Task: estimate the HSE result for the Fe interstitial in ZnO (charge state +3, 5 unpaired electrons).
Answer: on-site spring constant k_min of iron in the most compliant direction 15.1 eV/Å², intermediate principal on-site spring constant k_mid of iron 18.8 eV/Å² and Fe self-force constant along the stiffest principal axis 30.0 eV/Å²